We ran r2SCAN on a Rh substitutional on Co in HfCo2B2 (I4/mmm, tetragonal) (10% Rh) and found that its density of states within about 0.4 eV of the Fermi level is 0.388 states/eV per atom.
When a neutral Pb vacancy in Cs2AgPbCl6 (I4/m, tetragonal) (40-atom cell) is calculated with optB88-vdW (remark: doubtful: the average over energy may be far from the value at the Fermi level itself, and can even change the other way), the density of states within about 0.4 eV of the Fermi level is 0.181 states/eV per atom.
When a neutral Al vacancy in Mg3AlB8 (P6/mmm) (48-atom cell) is calculated with mBEEF, the density of states within about 0.4 eV of the Fermi level is 0.196 states/eV per atom.
When HfNi2Te3 (C2/m, monoclinic) is calculated with PBEsol, the density of states within about 0.4 eV of the Fermi level is 0.774 states/eV per atom, the shear modulus (Hill average) is 27.62 GPa, the Young's modulus (Hill average) is 71.33 GPa, the Poisson's ratio (Hill average) is 0.291, the longitudinal speed of sound in a polycrystal is 3.326 km/s and the transverse speed of sound in a polycrystal is 1.806 km/s.
When a Cd substitutional on Al (4-fold site) in SrAg2Al2 (Cmme, orthorhombic) (1 in 12) is calculated with PBEsol, the density of states within about 0.4 eV of the Fermi level is 0.504 states/eV per atom.
When PdFeCu3Ni2 (P1, triclinic) is calculated with HSE06, the density of states within about 0.4 eV of the Fermi level is 0.294 states/eV per atom, the spin polarisation near the Fermi level is -24.20 % and the largest spin moment on one atom is 3.417 μB.
We ran PBEsol on a Cd substitutional on Ga (12-fold site) in YCu4Ga6 (P-6m2, hexagonal) (1 in 18) and found that its density of states within about 0.4 eV of the Fermi level is 0.313 states/eV per atom.
We ran r2SCAN+rVV10 on a Pt substitutional on Ni (site 3 of 4) in NiFe (R3m, rhombohedral) (25% Pt) and found that its density of states within about 0.4 eV of the Fermi level is 0.871 states/eV per atom, its spin polarisation near the Fermi level is -67.38 %, its net spin moment of the cell is 13.97 μB and its largest spin moment on one atom is 3.013 μB.